Simulation summary

RhSbSe (P213, cubic) by a model fitted to full electron-phonon transport (PBEsol, on bands fitted to HSE06's, with spin-orbit coupling) (remark: not converged) => maximum p-type power factor (direction-averaged, from a model fitted to full matrix elements) 52 μW/(cm K²)